Simulation summary

We ran GGA-PBE on a sheet of Sb2Te3 (remark: doubtful) and found that its hole mass (harmonic mean over directions) is 0.500 m_e.

We ran r²SCAN on Cd4Si3GeN8 [P1] and found that its hole mass (harmonic mean over directions) is 1.057 m_e.

When AlSbFe2O6 [R3] is calculated with mBJ, the hole mass (harmonic mean over directions) is 1.349 m_e and the largest spin moment on one atom is 3.995 μB.

When CaSrSn2O6 [P4/mmm] is calculated with MS2 (remark: doubtful), the hole mass (harmonic mean over directions) is 1.028 m_e.

When hexagonal CrSi2 (+2.4% strain applied along the [0001] axis) is calculated with GGA-PBEsol, the hole mass (harmonic mean over directions) is 1.106 m_e, the energy relative to the unstrained cell is 7.479 meV/atom and the uniaxial stress, positive in tension is 8.489 GPa. In experiments on unstrained CrSi2 (C40, P6222), the hole mass is 5 m_e (density-of-states, approximate).

When Pb2ZrTiO6 [Amm2] is calculated with r²SCAN, the hole mass (harmonic mean over directions) is 0.559 m_e.

When Be4TeSe3 [P-43m] is calculated with GGA-PBEsol, the hole mass (harmonic mean over directions) is 0.323 m_e.

We ran GGA-PBEsol on Ge3Si3N8 [Pm] (-0.5% biaxial strain in the (100) plane) (remark: doubtful) and found that its hole mass (harmonic mean over directions) is 1.341 m_e.

When Ga2AlN3 [Cm] ((100) plane strained biaxially by +3%) is calculated with GGA-PBEsol, the hole mass (harmonic mean over directions) is 0.484 m_e, the energy relative to the unstrained cell is 21.41 meV/atom and the mean in-plane stress, positive in tension is 10.13 GPa.

We ran GGA-PBE on AlVO4 [I-4m2] (remark: doubtful) and found that its hole mass (harmonic mean over directions) is 1.931 m_e.

When HgZnS2 [P3m1] is calculated with GGA-PBEsol, the hole mass (harmonic mean over directions) is 0.172 m_e, the shear modulus (Hill average) is 22.30 GPa, the Young's modulus (Hill average) is 60.16 GPa, the elastic constant C11 is 90.60 GPa and the elastic constant C12 is 50.19 GPa.

We ran r²SCAN on Sr2AlTaO6 [P4/mmm] ((110) plane strained biaxially by +0.75%) (remark: doubtful) and found that its hole mass (harmonic mean over directions) is 1.278 m_e.